YCu2Ge2 (I4/mmm)
functional: r2SCAN
formation energy: -0.55 eV per atom

BiTeSe4 (P2/m)
functional: Ziman's formula (on r2SCAN's electron-phonon coupling, with PBEsol's spin-orbit correction)
rise of the phonon-limited resistivity with temperature at 300 K in r2SCAN, with any correction for spin-orbit coupling: 0.341 % per K

PbZrO4 (P2/c)
functional: r2SCAN
magnetic moment: 0.00 μB per atom

scandium gallium telluride ScGaTe3 (No. 36)
functional: HSE06+D3
magnetic moment: 0.00 μB per atom

Pd5SbP (No. 123)
functional: r2SCAN
mean ε2 of the transitions between bands from 800 to 2500 nm: 25.4
mean absorption of a small sphere in water from 700 to 1350 nm: 6.7 μm² per μm³
mean absorption of a small sphere in water from 400 to 700 nm: 16.4 μm² per μm³

HoBr2F (No. 194)
functional: r2SCAN+rVV10
shear modulus: 17 GPa
Young's modulus: 44 GPa

Li2FeScSi4O12 (C2)
functional: derived from displacements and Berry phases for the dielectric response (r2SCAN+U)
mean frequency of the polar vibrations: 301 cm⁻¹

inverse perovskite Ti3InN
functional: r2SCAN+rVV10
magnetic moment: 0.00 μB per atom

V2O3 (C2/c)
functional: HSE06
remark: without scattering by spins
lattice thermal conductivity along a at 300 K by the Boltzmann equation in HSE06: 22.49 W/(m K)
lattice thermal conductivity along b at 300 K by the Boltzmann equation in HSE06: 20.89 W/(m K)
lattice thermal conductivity along c at 300 K by the Boltzmann equation in HSE06: 23.40 W/(m K)
mean lattice thermal conductivity with one isotope of each element at 300 K by the Boltzmann equation in HSE06: 22.05 W/(m K)
lattice thermal conductivity in its best direction at 300 K by the Boltzmann equation in HSE06: 23.43 W/(m K)

barium titanium oxide Ba3Ti2O7 (No. 42)
functional: r2SCAN
formation energy: -3.33 eV per atom

hafnium oxide Hf3O (No. 167), (20-25) slab
functional: r2SCAN
work function: 3.36 eV

RbMoSbO6 (Ima2)
functional: perturbation theory (r2SCAN)
electronic permittivity, as AMSET was given it: 4.0

gadolinium titanium tantalum oxide GdTiTaO6 (No. 149)
functional: r2SCAN
formation energy: -3.42 eV per atom

antiperovskite La3SnN
functional: r2SCAN+rVV10
density: 6.91 g/cm³
energy above competing phases: -44 meV/atom
cohesive energy: 5.36 eV/atom
states at Fermi level: 0.62 per eV per atom

magnesium cadmium selenide MgCd2Se3 (No. 36)
functional: HSE06
magnetic moment: 0.00 μB per atom

cesium lutetium sulfide CsLuS2 (No. 194)
functional: r2SCAN
lattice thermal conductivity in its best direction at 300 K by the Boltzmann equation in r2SCAN: 4.55 W/(m K)

Cd3Te2Se (No. 9), temperature: 600, bands: hse06, carriers: holes, doping: 19
functional: strained cells' stresses (r2SCAN+rVV10)
longitudinal modulus, as AMSET was given it: 65 GPa

indium gallium nitride InGa2N3 (No. 36), (010) slab
functional: r2SCAN
ionization energy: 5.61 eV

zinc beryllium selenide ZnBeSe2 (No. 122)
functional: HSE06
lattice thermal conductivity in its best direction at 300 K by the Boltzmann equation in HSE06: 18.18 W/(m K)

alpha-Tb2S3
functional: HSE06+D3
remark: 4f moments left out
magnetic moment: 0.00 μB per atom

Ti-Tc-Sn compound TiTcSn4 (No. 97)
functional: r2SCAN
density: 8.30 g/cm³
energy above competing phases: 53 meV/atom
cohesive energy: 4.14 eV/atom
states at Fermi level: 0.44 per eV per atom

NiSO4 (No. 63)
functional: r2SCAN+U
magnetisation: 0.00 T
lead of parallel spins over the best other order: -10 meV per magnetic atom

Na2ThF6 (P321)
functional: r2SCAN
density: 5.56 g/cm³
energy above competing phases: -33 meV/atom
cohesive energy: 5.31 eV/atom

Nb8Fe (I4/mmm)
functional: r2SCAN
density: 8.53 g/cm³
energy above competing phases: 32 meV/atom
cohesive energy: 6.21 eV/atom
states at Fermi level: 1.01 per eV per atom